DFT results

Within r2SCAN, CoRu3 in P4/mmm is found to have a calculated band gap of 0.0 eV.
When BaF2 (Fm-3m) is measured, the band gap is 10.59 eV. cubic BaF2 (started as C2/m) was studied in SCAN0, where its calculated band gap equals 9.8 eV.
Within HSE06, SnCdS2 in P-3m1 is found to have a calculated band gap of 0.7 eV.
Within HSE06, Ga7PSb6 in I-4m2 (on the lattice of Al7PSb6) is found to have a calculated band gap of 0.6 eV.
AcCuOTe in P4/nmm was studied in HSE06, where its calculated band gap equals 2.2 eV.
Within r2SCAN, Lu2SSeH2 in P-3m1 is found to have a calculated band gap of 2.3 eV.
Within HSE06, orthorhombic ZrMo2O8 is found to have a calculated band gap of 4.6 eV.
TiRhPtIn in I-4m2 was studied in vdW-DF3-opt2, where its calculated band gap equals 0.0 eV.
Ca6Se3TeS2 in C2/m was studied in mBJ, where its calculated band gap equals 2.7 eV.
Within PBEsol, BaMgZnSe3 in Cmcm is found to have a calculated band gap of 1.8 eV.
GaAl2B2N5 in Cm (+5.4% shear strain between [001] and [010]) was studied in B3LYP, where its calculated band gap equals 4.9 eV.
Within HSE06, stannite-type CuZn2InS4 is found to have a calculated band gap of 2.1 eV.
Within r2SCAN+D3(BJ), Al2S2IBr in Cm (+2.4% shear strain between [010] and [100]) is found to have a calculated band gap of 2.3 eV.
GaAl2P2As in P3m1 (+1.5% biaxial strain in the (0001) plane) was studied in M06-SX, where its calculated band gap equals 2.1 eV.
Sn2TeS3 in R-3m was studied in HSE06, where its calculated band gap equals 0.8 eV.
Within LC-ωPBE, AgHg2BSe4 in I-4 is found to have a calculated band gap of 5.0 eV.